First-principles data

tetragonal ZnGa2Se4(100) covered by orthorhombic AlInN2(100) [wurtzite (11-20)] by r²SCAN+rVV10 with HSE06 band edges → valence band lineup (AlInN2 measured from ZnGa2Se4) 0.522 eV, conduction band lineup (AlInN2 measured from ZnGa2Se4) 0.609 eV
solid solution of fluorine in nickel at a temperature of 600 K by DFT (r2SCAN) → free energy of grain boundary segregation -1.42 eV, segregation energy at the most favorable site -1.42 eV, excess volume per solute atom 3.30 Å³
I41/amd MoB(001) on I41/amd WB(001) by r²SCAN+rVV10 → work of separation 6.15 J/m2, shortest interfacial contact distance 1.87 Å, contact potential difference 0.0205 eV
orthorhombic Pb2OClF(001)/hexagonal BeO(10-10) by r²SCAN+rVV10 → work of separation 0.758 J/m2, shortest interfacial contact distance 1.59 Å, interfacial dipole -0.303 eV
cubic KBr(100) covered by orthorhombic CuTe(001) by r²SCAN+rVV10 with HSE06 band edges (remark: this method failed a lab check: a barrier's change between two metals on one substrate) → electron injection barrier 3.76 eV, hole injection barrier 1.75 eV
zinc-blende AlSb(110)/cubic Si(110) by r²SCAN+rVV10 → work of separation 1.68 J/m2, shortest interfacial contact distance 2.40 Å, interfacial dipole -0.658 eV
Re(0001)/rutile-structured MgF2(110) by r²SCAN+rVV10 (remark: this method failed a lab check: a work of adhesion's change between two substrates) → work of separation 0.650 J/m2, adhesion energy Wad (capped at twice the metal's surface energy) 0.649 J/m2, Young contact angle θY 143 degrees
D0a TaNi3(001)/cubic LiZn(111) by r²SCAN+rVV10 → work of separation 2.48 J/m2, shortest interfacial contact distance 2.24 Å, contact potential difference 1.98 eV
Fm-3m Au(100) on Fm-3m NdSb(100) by r²SCAN+rVV10 → work of separation 1.82 J/m2, shortest interfacial contact distance 2.82 Å, contact potential difference 1.16 eV
post-perovskite CaPtO3(110) covered by rhombohedral PdCoO2(0001) by r²SCAN+rVV10 with HSE06 band edges (remark: this method failed a lab check: a barrier's change between two metals on one substrate) → electron injection barrier 2.16 eV, hole injection barrier 0.952 eV
cubic NiAl(110)/rhombohedral NaHF2(01-12) by r²SCAN+rVV10 → shortest interfacial contact distance 1.92 Å, interfacial dipole 1.32 eV
Zn on GaAs(001) by r²SCAN with HSE06 band edges (remark: this method failed a lab check: a barrier's change between two contacts on one III–V crystal; this method failed a lab check: a barrier's change between two nitrides or other such compounds on Si or Ge) → electron injection barrier 0.673 eV, hole injection barrier 0.553 eV [expt.: Zn on GaAs: Schottky barrier for electrons = 0.93 eV (n-type, excimer-laser-deposited Zn at 35 mJ/cm2, ideality factor 1.1, I-V and internal photoemission), Schottky barrier for holes = 0.63 eV (5e+16 carriers per cm³, p-type, contact baked at 90-120 C only, residual native oxide at interface, electrical measurements)]
Fm-3m YSb(100) on Fm-3m GeTe(100) by r²SCAN+rVV10 → shortest interfacial contact distance 2.91 Å, interfacial dipole -0.282 eV
Ti4GeSi7 [I212121] by DFT (r2SCAN) → bulk modulus K 146 GPa
bcc W(110)/hexagonal MgTe(10-10), lattice match 3 by r²SCAN+rVV10 → shortest interfacial contact distance 2.78 Å, interfacial dipole 0.115 eV
P63/mmc AgAlO2(10-10) on P-4m2 AlGaAs2(100) [zincblende (110)] by r²SCAN+rVV10 with HSE06 band edges → valence band lineup (AgAlO2 measured from AlGaAs2) -2.08 eV, conduction band lineup (AgAlO2 measured from AlGaAs2) -0.958 eV
monoclinic HfS3(001)/cubic Mg2Ge(110) by r²SCAN+rVV10 → work of separation 0.778 J/m2, shortest interfacial contact distance 2.53 Å, interfacial dipole 1.17 eV
Ti(0001)/rock salt-structured NaCl(001) by r²SCAN+rVV10 (remark: this method failed a lab check: a work of adhesion's change between two substrates) → work of separation 0.630 J/m2, adhesion energy Wad (capped at twice the metal's surface energy) 0.633 J/m2, Young contact angle θY 137 degrees
Ag13 Cu27 [P1, No. 1] by DFT (r2SCAN) → volume per atom 13.4 Å³/atom
R-3m LiPb(01-12) on Fm-3m Cu(110), fit 2 by r²SCAN+rVV10 → work of separation 1.96 J/m2, shortest interfacial contact distance 2.58 Å, contact potential difference -0.690 eV
rhombohedral PdCoO2(0001)/cubic Laves phase PrPt2(111) by r²SCAN+rVV10 → work of separation 4.72 J/m2, shortest interfacial contact distance 2.15 Å, contact potential difference 4.29 eV
Fm-3m MgSe(100) on Pm-3m BaSnO3(100) by r²SCAN+rVV10 → work of separation 0.950 J/m2, shortest interfacial contact distance 2.09 Å, interfacial dipole 1.00 eV
Fm-3m CsH(110) on Pnma LaYO3(001) by r²SCAN+rVV10 → shortest interfacial contact distance 2.39 Å
Ga1 Ge1 Sr1 [P6_3/mmc, No. 194] by DFT (r2SCAN) → formation enthalpy -0.64 eV per atom
Pd3Pt on top of ZrO2 by DFT (r2SCAN) (remark: a learned potential made the glass; this method failed a lab check: effective work function on HfO₂) → effective gate work function φm,eff 4.96 eV
tetragonal Ni3P(110)/cubic NiMnSb(100) by r²SCAN+rVV10 → work of separation 3.19 J/m2, shortest interfacial contact distance 2.11 Å, contact potential difference 1.00 eV
tetragonal HfSiS(001)/anti-Ruddlesden–Popper Ca4Bi2O(001) by r²SCAN+rVV10 (remark: this method failed a lab check: work of separation) → work of separation 0.493 J/m2
rhombohedral Zr3O(0001)/rhombohedral Bi2Te3(0001) by r²SCAN+rVV10 → shortest interfacial contact distance 2.82 Å
monoclinic CuNbO3(021) covered by trigonal TiSe2(0001) by r²SCAN+rVV10 with HSE06 band edges (remark: this method failed a lab check: a barrier's change between two metals on one substrate) → electron injection barrier 1.24 eV, hole injection barrier 1.00 eV
Co(0001)/antifluorite-structured Na2O(111) by r²SCAN+rVV10 (remark: this method failed a lab check: a work of adhesion's change between two substrates) → work of separation 0.620 J/m2, adhesion energy Wad (capped at twice the metal's surface energy) 0.621 J/m2, Young contact angle θY 139 degrees
RuAl(110)/WS2 monolayer contact by r²SCAN+rVV10 → unrelaxed work of adhesion 1.29 J/m2, height of the monolayer above the substrate surface 2.40 Å, contact work function 4.86 eV, vacuum level (VL) shift due to the added sheet -0.219 eV
tetragonal TmOI(001)/hexagonal WSe2(0001) by r²SCAN+rVV10 → work of separation 0.255 J/m2, shortest interfacial contact distance 3.90 Å, interfacial dipole -0.0908 eV